First-principles data

[r²SCAN+D3(BJ)] C2H9N11O8 in C2/c, at 0.5 GPa: volume change = -2.054 %
[AM05] Pd5ZnBi in P4/mmm, +1% equibiaxial strain in (001) (remark: doubtful): DOS near EF (about ±0.2 eV) = 0.601 states/eV per atom